First-principles data

Ge DB backed by three Ge atoms near the Ge(001)/HfO2 interface, 0.6 Å into the Ge from interface 1, the upper (001) face of Ge against HfO2, total charge 0, reaction: Ge• + HCl → Ge-Cl + H by LC-ωPBE (remark: one path at one site in one model; the released atom ends up bonded, not free; an end point may not be fully relaxed; the path dips below its start; not checked against measurements) → reaction energy 0.12 eV
SiH2I2 on Si-terminated TaSi2(10-12) with 6.5 I atoms per nm² preadsorbed, supercell area of 1.53 nm² by r2SCAN+rVV10//rev-vdW-DF2 (remark: the same calculation in rev-vdW-DF2 missed its lab check on clean surfaces; the surface itself rearranges; an adsorbed state may be short-lived; it may split as it lands; the search may have missed a lower arrangement of the layer; it binds differently on the clean surface) → change in adsorption energy relative to the clean surface (positive = weaker binding) 0.59 eV
the transition state of the gas-phase protolysis MoF6 + CH3C(O)OH → Mo(CH3C(O)O)F5 + HF, singlet path by ωB97X-D3(BJ) → Mo-F distance (breaking bond) 2.80 Å, Mo-F Mayer bond order (breaking bond) 0.21, H-O distance (breaking bond) 1.61 Å, H-O Mayer bond order (breaking bond) 0.12, length of the forming Mo–O bond 1.89 Å, Mayer bond index for the forming Mo-O bond 0.90
amorphous In-Ga-Zn-O (In:Ga:Zn = 1:2:1), Ga atom (bonded to 4 O at 1.81 to 1.90 Å), quenched structure 8, no defects by r2SCAN meta-GGA (remark: such values missed their lab check; a learned potential made the glass) → NQCC C_Q for Ga-71 -20.6 MHz, EFG tensor asymmetry 0.85
H/3C-SiC(001)-2×1, neutral Ge atom on Si's site, 1.52 nm² supercell by rev-vdW-DF2//r2SCAN+rVV10 (remark: r2SCAN+rVV10 missed its lab check) → ΔE(9→top), negative when favorable -0.62 eV, segregation energy from the ninth to the third atomic layer (between the dimer rows), negative if favourable -0.02 eV, E(layer 3, under a dimer row) − E(layer 9) 0.01 eV
surface-hydroxylated anatase TiO2(001) (4.7 OH_t/nm²), Ti atom (in C6H18N3O3Ti; bonded to 3 N, and to O of the surface) of the adsorbed product of the step O-Ti(NMe2)3* + O3 → O-Ti(NMe2)2(NMeCH2-OOOH)* (earlier: Ti(NMe2)4 binds at O-H and loses NMe2 as HNMe2), coverage 0.78 × 10¹⁴ cm⁻² by r2SCAN on r2SCAN+rVV10 geometries (remark: the real surface's full reconstruction is left out; the product may have lower forms) → Bader charge on Ti in the ground state 2.07 e, Bader charge of Ti with the core hole (hole charge included) 1.81 e, ΔN_Bader of the adsorbate (core-hole state minus ground state, overestimates charge transfer) 0.26
ordered AlSb0.5As0.5 (space group P-4m2), Be replacing Al, atomically ordered alloy, growth limit most favourable to defect formation, beryllium and aluminum chemical potentials of 0 and -0.48 eV, respectively, measured from the elements by r2SCAN+rVV10 with HSE06 band edges (remark: not checked against measurements) → defect formation energy at the valence band maximum (q = 0) 0.96 eV, defect formation energy at the valence band maximum (q = -1) 1.07 eV, formation energy ΔE_f with the Fermi level at the center of the bandgap 0.41 eV
AlN(0001) with 0.75 F per top-layer Al atom, N atom (bonded to 2 C, and to Al of the surface) of intact adsorbed pyridine, coverage 1.00 × 10¹⁴ cm⁻² by r2SCAN on r2SCAN+rVV10 geometries (remark: the slab has an unscreened polarization field; a bond of the surface opens) → Bader charge on N in the ground state -1.51 e, Bader charge of N with the core hole (hole charge included) -1.30 e, ΔN_Bader of the adsorbate (core-hole state minus ground state, overestimates charge transfer) 0.15
Ni at the Σ5 (001) twist grain boundary in fcc Cu, substituting for Cu, 1.56 solute atoms per nm² by PBEsol + Landauer transport (remark: the same calculation in r2SCAN missed its lab check on pure metals' clean boundaries; the solute hardly binds there; the solute's site lies off the boundary plane; may not be converged) → ΔRA relative to the clean boundary 0.017 fΩ m², area-normalized resistance 0.177 fΩ m², average probability of electron reflection 16.4 %, G/A (Landauer) 0.9280 ×10¹⁵ S/m²
In-Ga-O in the amorphous phase (In:Ga at. ratio 3:1), In atom (bonded to 6 O at 2.10 to 2.26 Å), quenched structure 7, no defects by r2SCAN meta-GGA (remark: such values missed their lab check, which had only other elements; a learned potential made the glass; the sign means little, as η is near 1) → C_Q (e²qQ/h) of ¹¹⁵In -79 MHz, EFG tensor asymmetry 0.93
a-InGaZnO4 (cooling rate 270 K/ps), Ga atom (with a share of the trapped electrons; neighbours O at 1.85 and 1.87 Å; H at 1.68 Å; nearest metal In at 2.62 Å; 1.59 Å from the defect) at an O vacancy with one H 2.7 Å away (charge -1; as H on metal; the missing O was bonded to 1 In, 1 Ga and 1 Zn; the metals nearest to the vacant site are In at 1.3 Å, Ga at 1.6 Å, Zn at 2.7 Å, In at 3.1 Å and Ga at 3.4 Å) by r2SCAN meta-GGA (remark: not checked against measurements; a learned potential made the glass; metals trap two of the electrons, and in HSE06 such forms are almost never as stable as charge +1; without the cell's charged background, about 0.2 eV higher per unit of positive charge; with the core hole its sign may differ) → initial-state Ga 1s binding energy relative to the average for gallium in the defect-free film 0.40 eV, ΔE_B(Ga 1s, initial state) with respect to the same site in the defect-free cell 0.56 eV
CHCNH on Co/Si-terminated CoSi2(110) by rev-vdW-DF2 → d_N–H of the adsorbed species 1.03 Å
TiSi2 (space group Cmcm), one Cl atom captured by the Si monovacancy, most stable Si vacancy site, Cl with 4 Ti and 8 Si neighbors by r2SCAN meta-GGA (remark: not checked against measurements; includes the vacancy's move to another kind of site) → vacancy trapping energy of interstitial chlorine neglecting zero-point energy (positive when trapping is favorable) 4.42 eV, E_bind(Cl_i–vacancy) incl. ZPE (attraction positive) 4.46 eV
NbAs (space group I41md), cleavage on the (001) plane, NbAs-type structure, cut between atomic planes 1.97 Å apart, with Nb outermost on one side and As on the other by r2SCAN meta-GGA (remark: r2SCAN probably overstates the clean faces' magnetism) → rigid-body separation energy E_sep at a crack opening of 0.15 Å 0.118 J/m^2, rigid-body separation energy E_sep at a crack opening of 0.3 Å 0.412 J/m^2, rigid-body separation energy E_sep at a crack opening of 0.45 Å 0.806 J/m^2, rigid-body separation energy E_sep at a crack opening of 0.6 Å 1.243 J/m^2, rigid-body separation energy E_sep at a crack opening of 0.8 Å 1.815 J/m^2, rigid-body separation energy E_sep at a crack opening of 1.05 Å 2.442 J/m^2
the aqueous cleavage of the Si-Si bond of SiF3-SiH(SiH3)2 (a cluster model of silicon) by OH⁻, 3 further explicit waters, etchant at 1 mol/L, associative path by ωB97M-V/C-PCM//B3LYP-D4 (remark: this method missed its lab check; in ωB97M-V/SMD it lies below a neighboring minimum, so is no barrier from that side) → relative Gibbs energy of the third transition state (hydrogen transfer, 25 °C, separated reactants = 0) -39.6 kJ/mol, free energy of the H-transfer transition state TS4 relative to the isolated reactants at 25 °C -29.2 kJ/mol
ordered Hf0.5Zr0.5O2 (space group Pc), complex formed by Y replacing Zr and Y replacing Hf, polar orthorhombic phase, Hf and Zr in alternate (001) planes, charge 0, atom: Y with 8 O at 2.15 to 3.03 Å, part of the defect by r2SCAN ΔSCF (remark: such values missed their lab check, which had only other elements) → Y 3d XPS chemical shift vs. Y on the Hf site (q = -1) 0.12 eV, initial-state contribution to the Y 3d core-level shift relative to substitutional Y on the Hf site in charge state -1 0.10 eV, final-state screening term in ΔE_B(Y 3d) relative to Y_Hf(q = -1) 0.02 eV
hafnon (HfSiO4), complex formed by Ti replacing Hf and F replacing O, charge -1, spin 1, about Cs symmetry, nucleus: Ti with 7 O at 2.11 to 2.36 Å, part of the defect and with the most spin by HSE06 hybrid DFT (remark: transition-metal guests' couplings missed their lab check; much of the isotropic part may be the PAW potential's error; the orbital term is left out, and may be large) → A_iso(⁴⁷Ti) 43.2 MHz
hydroxylated hexagonal La2O3(0001), with 10.0 OH per nm², reaction O-AlCl2* + H2O → O-AlCl(OH)* + HCl (co-reactant's ligand exchange; following O-H* + AlCl3 → O-AlCl2* + HCl; the grafted Al is bonded to one O and one OH of the surface), 1.20 nm² cell by ωB97M-V//r2SCAN+rVV10 (remark: r2SCAN+rVV10 missed its lab check on barriers; other bonds change too; the barrier may be largely the molecule's release from another site; the products lie above the transition state; the saddle covers only part of the step; the saddle may be that of another motion) → E_a from the adsorbed state 0.90 eV, E_TS relative to separated reactants 0.08 eV, overall energy barrier including desorption (largest rise from any state to a later one) 1.86 eV
reaction Al(C2H5)I2* → AlI2* + C2H5* on Al/Cu-terminated η2-CuAl(001) (axes b < c < a) by rev-vdW-DF2 (remark: this method puts whole depositions too far uphill) → reaction energy with each species adsorbed separately 0.09 eV
fluorinated bixbyite In2O3(111), with 10.1 F per nm², recoil ejection of O from the surface, O sitting 2.36 Å below the top atom, 4-fold coordinated to substrate In, one run after a 8.522 eV kick straight out along the normal, lateral cell area 1.78 nm², 0 K by r2SCAN molecular dynamics → potential energy gain after 5.37 fs 0.54 eV, potential energy gain after 11.05 fs 1.79 eV, potential energy gain after 16.34 fs 3.34 eV, potential energy gain after 24.33 fs 5.25 eV, potential energy gain after 35.29 fs 6.32 eV, potential energy gain after 49.17 fs 6.89 eV
oxygen vacancy near the interface between amorphous Al2O3 and SnO(001), 1.1 Å into the amorphous Al2O3 from interface 1, total charge +2, reaction: H in the O vacancy + H on a nearby anion → the vacancy + H2 by r2SCAN+rVV10 (remark: one path at one site in one model; the products have a lower arrangement; only H's modes are counted, with one too many at the saddle; not checked against measurements) → ZPE correction to the forward barrier (H) -0.063 eV, ΔE_ZPE‡ (forward, D) -0.044 eV, ΔZPE‡_rev (H) 0.064 eV, zero-point correction to the reverse barrier with deuterium 0.045 eV, zero-point energy contribution to ΔE of reaction, with hydrogen -0.127 eV, ZPE(final state) − ZPE(initial state), D isotope -0.090 eV
Al-terminated Al3Ta(110) with 17.2 Al per nm² preadsorbed plus adsorbed atomic Cl, supercell area of 1.4 nm² by r2SCAN+rVV10//rev-vdW-DF2 (remark: the same calculation in rev-vdW-DF2 missed its lab check on clean surfaces) → ΔE_ads (negative for stable adsorption) -3.85 eV, change in adsorption energy relative to the clean surface (positive = weaker binding) 0.07 eV
Mo3Si (space group Pm-3n), random distribution of interstitial oxygen, 6.2 defects per 100 lattice sites, static lattice, directionally averaged by r2SCAN + Kubo-Greenwood on PBEsol geometries (remark: not checked against measurements; the interstitials may not be on their most stable site; another site could change it twofold or more; not fully relaxed) → residual (zero-temperature) resistivity 71.4 uOhm cm, concentration-normalised residual resistivity of the defects 11 μΩ cm per % of sites
gaseous Mo(acac)3⁻, triplet, anion of: tris(acetylacetonato)molybdenum by PBE0-D3(BJ)//ωB97X-D3(BJ) → change in electronic energy from triplet to quintet 0.53 eV